Simulation summary

When CsAg2TiCl8 (P-1) is calculated with r2SCAN+rVV10, the NN Ti–Cl separation is 2.33 Å, the NN Ag–Cl separation is 2.45 Å and the NN Cs–Cl separation is 3.49 Å. We ran r2SCAN on SrMnCoAs2 (I-4m2) and found that its NN Co–As separation is 2.46 Å, its NN Mn–As separation is 2.46 Å and its NN Sr–As separation is 3.33 Å. When PuRh3 (Pm-3m) is calculated with r2SCAN, the NN Pu–Rh separation is 2.84 Å. When BaLaNi2 (Amm2) is calculated with r2SCAN, the shortest Ni–Ni bond length is 2.37 Å, the NN La–Ni separation is 2.76 Å and the NN Ba–Ni separation is 3.28 Å. When CoSi (C2/m) is calculated with r2SCAN, the NN Co–Si separation is 2.31 Å. We ran r2SCAN+rVV10 on Cs3Bi2P3S12 (P21/c) and found that its NN P–S separation is 1.98 Å, its NN Bi–S separation is 2.68 Å and its NN Cs–S separation is 3.42 Å. We ran r2SCAN+rVV10 on magnesium polonide (F-43m) and found that its NN Mg–Po separation is 2.87 Å. We ran r2SCAN on Ti2Pd3Cu (P4mm) and found that its NN Ti–Pd separation is 2.61 Å and its NN Pd–Cu separation is 2.62 Å.